Calculated properties

We ran r2SCAN+rVV10 on Ga-substituted Al0.67Sc0.33N in the layered hexagonal phase, kept flat, with Ga at 25% cation-site occupancy (stress-free, one quasi-random Al20Sc16Ga12N48 cell) and found that its effective coordination number of Al is 4.4, its average bond length lav of Al is 1.972 Å, its effective coordination number of Ga is 4.4, its average bond length lav of Ga is 2.011 Å, its effective coordination number of Sc is 4.8 and its average bond length lav of Sc is 2.116 Å. We ran r2SCAN on r2SCAN+rVV10 geometries on a C atom (bonded to H, 2 C and Ru; one of 6 alike) of intact adsorbed RuCp2 on bare (0001)-oriented ruthenium surface (coverage 0.99 per nm²) (remark: partly dissociated, with a bond stretched by over 18%; at best metastable, as a reacted form is lower) and found that its ground-state QTAIM charge of C is -0.11 e, its final-state partial charge on C from Bader analysis, including the charge of the core hole is -1.20 e and its screening electrons gained by the adsorbate with the core hole (Bader count, which overstates charge transfer) is 0.87. We ran LDA on polar orthorhombic (Pca21) ZrO2 with Si on 6.25% of the cation sites ((111) film at +1% biaxial strain, one quasi-random Zr30Si2O64 cell, uniform polarization reversal with oxygen crossing the cation planes, through Pbcm) (remark: not checked against measurements; the polar phase is strongly distorted) and found that its ferroelectric switching barrier is 179.0 meV per formula unit, its energy difference between the reversed and initial states at fixed dopant positions is 3.4 meV per formula unit and its spontaneous polarisation along c, taken as half the switched charge is 79.9 μC cm⁻². When a single Cu adatom on Cu(111) with Zr in a quarter of its top layer is calculated with r2SCAN+rVV10 (remark: the added element's arrangement is assumed), the closest Cu separation at the energetically most favourable adsorption site is 2.39 Å, the elevation above the unadsorbed surface's outermost atom at the energetically lowest site is 1.17 Å, the Bader charge at the lowest-energy site is -0.44 e and the absolute value of the Hirshfeld-projected spin moment on the adatom, most stable site is 0.00 Bohr magnetons. When the dissociation step *CCHCHCCHC → *CCHCHC + *CHC on the (111) facet of Ni is calculated with harmonic transition-state theory on RPBE//rev-vdW-DF2 (remark: the barrier may be too low, as DFT didn't follow the whole path), the lg(k_fwd/s⁻¹) at 200 °C is 1.0, the lg(k_fwd/s⁻¹) at 300 °C is 3.1, the lg(k_fwd/s⁻¹) at 400 °C is 4.6 and the lg(k_rev/s⁻¹) at 300 °C, site-normalised, unit coverages is 5.8. We ran r2SCAN+rVV10//rev-vdW-DF2 on the reaction 2 Ru(CO)4(g) + 3 SiH3N(CH3)2(g) → Ru2Si3(s) + 3 CH3NCH2(g) + 8 CO(g) + 6 H2(g) (remark: this method missed its lab check, putting depositions too far uphill) and found that its reaction energy from total electronic energies is 5.33 eV, its Gibbs reaction energy at 200 °C, all gases at 1 bar each is -2.98 eV, its Gibbs reaction energy at 300 °C, all gases at 1 bar each is -4.48 eV and its Gibbs reaction energy at 400 °C, all gases at 1 bar each is -5.99 eV. When the gas-phase dissociative ionization e⁻ + BCl2(OMe) → BCl2 + OCH3⁺ (rearranged) + 2 e⁻ is calculated with ωB97M-V//ωB97X-D3(BJ) (remark: not checked against measurements), the thermodynamic energy threshold E_thr at 0 K is 13.03 eV. When the reaction Ta((CH3)3CN)(N(CH3)2)3(g) + 3 Al(CH3)3(g) → Al3Ta(s) + CH3C(CH2)CH3(g) + 3 CH3NCH2(g) + 4 C2H4(g) + HCN(g) + 7 H2(g) is calculated with RPBE//rev-vdW-DF2 (remark: this method missed its lab check, putting depositions too far uphill), the reaction energy from total electronic energies is 9.06 eV, the Gibbs reaction energy at 200 °C, all gases at 1 bar each is 0.59 eV, the Gibbs reaction energy at 300 °C, all gases at 1 bar each is -0.86 eV and the Gibbs reaction energy at 400 °C, all gases at 1 bar each is -2.31 eV.